Formula  Space group  System  Theory  Remark  Result
amorphous HfO<sub>2</sub> film surface with an areal OH density of 6.7/nm²  -  reaction [CHO2]* + HfCl4 → Cl* + [CHO2]HfCl3* at a full inhibitor layer of HCOOH (bound by HCOOH + OH* → CHO2* + H2O; 6.7 per nm²), less one molecule per cell,, in-plane cell area 1.19 nm²  r2SCAN+rVV10  not checked against measurements; from a constrained structure, not a true saddle; one patch of a glass that a learned potential made  transition-state energy referenced to the reactants at infinite separation -1.02 eV; activation energy E<sub>a</sub> referenced to the adsorbed state 0.30 eV
wurtzite AlN containing 8.33 at.% gadolinium relative to total cations  -  (0001) thin film under 0% biaxial strain, one quasirandom Al<sub>44</sub>Gd<sub>4</sub>N<sub>48</sub> supercell  r2SCAN+rVV10  -  CN_eff(Al) 4.0; mean bond length around Al 1.900 Å; CN_eff(Gd) 4.1; mean bond length around Gd 2.219 Å; CN_eff(N) 3.8; mean bond length around N 1.907 Å
SiHCl<sub>3</sub> on Si-terminated C54 TiSi<sub>2</sub>(111) with 8.8 preadsorbed Si atoms per nm²  -  slab cell with a surface area of 1.36 nm²  rev-vdW-DF2  -  Bader charge on the adsorbate (net) -0.06 e; adsorption-induced work function shift Δφ 0.15 eV; highest harmonic wavenumber of the adsorbate 2200 cm⁻¹
bare Cu(111)  -  reaction BuCCH → C6H9* + H* (by C-H scission; BuCCH = 1-hexyne), 0.88 nm² cell  r2SCAN+rVV10  -  transition-state Bader charge of the reacting C atom -0.46 e; transition-state Bader charge of the reacting H atom -0.05 e
monoclinic ordered Hf<sub>0.5</sub>Zr<sub>0.5</sub>O<sub>2</sub>  Pc, monoclinic  Cu on the Hf site, polar orthorhombic phase, Hf and Zr in alternate (001) planes, charge -2, spin 1/2, about C1 symmetry, nucleus: Cu with 5 O at 1.99 to 2.21 Å, part of the defect and with the most spin  HSE  transition-metal guests' couplings missed their lab check; much of the isotropic part may be the PAW potential's error; the orbital term is left out, and may be large  copper-63 isotropic hyperfine parameter -287 MHz
hexagonal cobalt  P6<sub>3</sub>/mmc, hexagonal  open ledge with line direction [1-100] on the (0001)-oriented surface, unreconstructed monatomic steps, vicinal (11-24) surface, terrace width 2.5 Å, averaged over the two alternating steps  r2SCAN+rVV10 on rescaled PBEsol geometries  this method missed its lab check  E<sub>step</sub> per period along the step 857 meV; E<sub>step</sub> per unit length 200.7 meV/Å
3-layer stack of MoSi2N4 in AbBcBbA BcCaCcB AbBcBbA stacking  -  bottom-up stacking notation, uppercase anions  HSE06 on r2SCAN+rVV10 geometries  not checked against measurements  layer-projected weight of the conduction band minimum (CBM) on layer 2 from the bottom 100 %; layer-projected weight of the conduction band minimum (CBM) on layer 3 from the bottom 0.00 %
the gas-phase reaction CrO2(OtBu)2 → CrO2(OtBu) + OtBu  -  -  ωB97M-V//PBE0-D3(BJ)  not checked against measurements; unsure, as CCSD(T) disagrees  bond dissociation enthalpy, ΔH_298 282.1 kJ mol⁻¹; reaction free energy at 298 K and 1 bar 216 kJ mol⁻¹; reaction free energy at 500 K and 1 bar 170 kJ mol⁻¹; reaction free energy at 700 K and 1 bar 124 kJ mol⁻¹
amorphous InGaZnO4 of low density (4.75 g/cm³)  -  O atom (neighbours Ga at 1.84 Å (which has 4 O), Zn at 1.88 Å (3 O), In at 2.12 Å (5 O); 2.65 Å from the defect) at interstitial H (charge 0; as H on metal; nearest metals Zn at 1.6 Å, Ga at 3.5 Å, Ga at 4.1 Å, Ga at 4.2 Å and In at 4.4 Å)  LAK on r2SCAN geometries  a learned potential made the glass; this form is never the stable one in HSE06  isotropic ¹⁷O hyperfine constant a<sub>iso</sub> -49.0 MHz; principal ¹⁷O HFCC (smallest in magnitude) -21.0 MHz; intermediate-magnitude principal value of the ¹⁷O hyperfine tensor -22.0 MHz; principal ¹⁷O hyperfine coupling constant of largest magnitude -105 MHz
gas-phase ion-pair formation e⁻ + InMe(NH3) → In(NH3)⁺ + CH3⁻ + e⁻  -  -  PBE0-D3(BJ)//ωB97X-D3(BJ)  not checked against measurements  0 K thermochemical limit for the reaction 7.21 eV
gas-phase reaction Pt(CO)2 → Pt(CO) + CO  -  -  a collision-limit estimate on CCSD(T)//PBE0-D3(BJ)  not checked against measurements  log10 of the upper limit to the high-pressure-limit rate constant (s⁻¹) at 200 °C -4.0; log10 of the upper limit to the high-pressure-limit rate constant (s⁻¹) at 300 °C -0.3; log10 of the upper limit to the high-pressure-limit rate constant (s⁻¹) at 400 °C 2.2
single gas-phase pair of neutral Ca and Ti atoms  -  lowest state found, V(r)/(Z_1Z_2e²/4πε_0r)  scalar-relativistic r2SCAN  not checked against measurements  screening function Φ(R = 0.2 Å) 0.267; screening function Φ(R = 0.25 Å) 0.212; screening function Φ(R = 0.3 Å) 0.167; screening function Φ(R = 0.35 Å) 0.133; screening function Φ(R = 0.4 Å) 0.106; screening function Φ(R = 0.45 Å) 0.0862
gaseous GaMe2(SiH3)  -  name: dimethyl(silyl)gallium  ωB97M-V//ωB97X-D3(BJ)  not checked against measurements  vertical ionization energy 9.11 eV; adiabatic ionization energy 8.23 eV; electron affinity (adiabatic) 0.35 eV; first VDE of the corresponding monoanion 1.06 eV
the gas-phase dissociation Zr(OiPr) → Zr + OiPr  -  -  r2SCAN-D4//ωB97X-D3(BJ)  not checked against measurements; an atom's spin-orbit lowering may be too small  bond dissociation energy at 0 K 4.80 eV
bare Pt(111) versus amorphous HfO2 with 6.7 OH per nm²  -  initial uptake of MoO2Cl2 after the inhibitor (dimethylamino)trimethylsilane (100 Pa; a layer with a one-molecule gap in each cell wherever it stays), precursor at 10 Pa  transition-state theory on rev-vdW-DF2//r2SCAN+rVV10 (no better than guessing on published processes)  this method missed its lab check on sticking probabilities; first steps on ideal surfaces, not a film's selectivity; one patch of a glass that a learned potential made; the limits are for a further step that takes 1 s or no time; this approach missed its lab check on selectivity; uptake on Pt(111) may be too high  lower limit of log10 of the uptake-rate ratio Pt(111)/HfO<sub>2</sub> at 250 °C -0.7; upper bound on log10 of the uptake-rate ratio, Pt(111) to HfO<sub>2</sub>, at 250 °C 0.6
amorphous oxide of Ga and Zn in the atomic ratio 1:1  -  Ga atom (neighbours O at 1.84, 1.84, 1.84 and 1.86 Å; nearest metal Zn at 3.08 Å; 4.78 Å from the defect) at an O vacancy holding two H (charge +1; as H2; the missing O was bonded to 2 Ga and 2 Zn; nearest metals Ga at 1.9 Å, Zn at 2.4 Å, Zn at 3.0 Å, Zn at 3.0 Å and Ga at 3.1 Å)  LAK on r2SCAN geometries  a learned potential made the glass; this form is never the stable one in HSE06  s-orbital spin population in the atom's PAW sphere 0.013 electrons; p-orbital spin population in the atom's PAW sphere 0.009 electrons; d component of the site-projected spin magnetisation (PAW sphere) 0.001 electrons